At the r2SCAN meta-GGA level, trigonal ZrNbMn3Zn [P-3m1, trigonal] shows a shear modulus of 79 GPa and a Young's modulus of 188 GPa.

According to r2SCAN meta-GGA, tetragonal Cr2Nb8O7 [I4/mmm, tetragonal] has a shear modulus of 139 GPa and a Young's modulus of 352 GPa.

At the r2SCAN meta-GGA level, ScCrTe2 [P-3m1] shows a shear modulus of 29 GPa and a Young's modulus of 74 GPa.

At the r2SCAN meta-GGA level, tetragonal ScCo2Sn [I4/mmm, tetragonal] shows a shear modulus of 84 GPa and a Young's modulus of 208 GPa.

According to r2SCAN meta-GGA, orthorhombic Sc3CrC4 [Immm, orthorhombic] has a shear modulus of 135 GPa and a Young's modulus of 321 GPa.

At the r2SCAN meta-GGA level, tetragonal KScO2 [I-42d, tetragonal] shows a shear modulus of 19 GPa and a Young's modulus of 50 GPa.

According to r2SCAN meta-GGA, orthorhombic Fe4CoB3 [Fmm2, orthorhombic] has a shear modulus of 136 GPa and a Young's modulus of 341 GPa.

At the r2SCAN+rVV10 level, tetragonal MgGeSb2 [I-42d, tetragonal] shows a shear modulus of 20 GPa and a Young's modulus of 53 GPa.

According to r2SCAN+rVV10, In8P6S3 [Imm2] has a shear modulus of 26 GPa and a Young's modulus of 66 GPa.

According to r2SCAN+rVV10, hexagonal Y5Pb3 [P63/mcm, hexagonal] has a shear modulus of 45.7 GPa and a Young's modulus of 111 GPa.

According to r2SCAN meta-GGA, Mn2Fe2Co [R3m] has a shear modulus of 71 GPa and a Young's modulus of 181 GPa.

At the r2SCAN+rVV10 level, monoclinic P2Se3 [P21/c, monoclinic] shows a shear modulus of 12 GPa and a Young's modulus of 31 GPa.

At the r2SCAN meta-GGA level, Be4BC2N [R-3m] shows a shear modulus of 84 GPa and a Young's modulus of 217 GPa.

At the r2SCAN meta-GGA level, tetragonal CsLiF2 [I4/mcm, tetragonal] shows a shear modulus of 10 GPa and a Young's modulus of 26 GPa.

At the r2SCAN meta-GGA level, rhombohedral Fe6ZnAlC2 [R-3m, rhombohedral] shows a shear modulus of 91 GPa and a Young's modulus of 230 GPa.

According to r2SCAN meta-GGA, orthorhombic Sc3Mn2Si3 [Cmcm, orthorhombic] has a shear modulus of 75.1 GPa and a Young's modulus of 180 GPa.